optB88-vdW//rev-vdW-DF2 predicts that Cp-covered Si-terminated CoSi2(111) (1.12 nm² cell) (remark: not checked against measurements; the surface itself rearranges; the thin slab's top layer has slid) has an average formation energy per adsorbate with respect to CH4 and H2 gases, 3.6 adsorbates/nm² of 5.52 eV and an average formation energy per adsorbate with respect to CH4 and H2 gases, 5.4 adsorbates/nm² of 5.95 eV. rev-vdW-DF2 with spin-orbit coupling predicts that an AbA CaC AcA-stacked MoSe2/WSe2/MoSe2 heterotrilayer (bottom layer first) (sites lettered from the bottom, anions in capitals, strained to a common lattice) (remark: not checked against measurements) has a calculated E_gap of 0.95 eV. ωB97X-D3(BJ) predicts that the gas-phase reaction Hf(CH3O)(MeCp)2(CH3) + C6H5OH → Hf(OC6H5)(MeCp)2(CH3) + CH3OH (second reactant: a molecular model of a phenolic hydroxyl; surface modeled: an oxidised carbon mask, or a resist) has a S(TS) − S(separated reactants) at 298 K and 1 bar on the singlet spin surface of -206.6 J/(mol K) and a ZPE correction to the singlet barrier height measured from the isolated reactants of -2.2 kJ mol⁻¹. r2SCAN+rVV10 predicts that antipolar o-Hf0.75Zr0.25O2 (Pbca) with uncompensated V_O on 1.56% of O sites (stress-free, one quasi-random Hf24Zr8O63 cell) has an effective coordination number of Hf of 6.8, a mean bond length around Hf of 2.134 Å, an effective coordination number of Zr of 6.5, a mean bond length around Zr of 2.143 Å, an effective coordination number of O of 3.4 and a mean bond length around O of 2.134 Å.